Simulation summary

| compound | symmetry | method | ΔE (RPA) for Se(s) loss [eV per Se atom] |
|---|---|---|---|
| defect chalcopyrite ZnGa2Se4 | - | the RPA on a reaction (on r2SCAN's orbitals) | 1.03 |
| monoclinic HfSe2S | P21/m, #11 | the RPA on a reaction (on r2SCAN's orbitals) | 0.12 |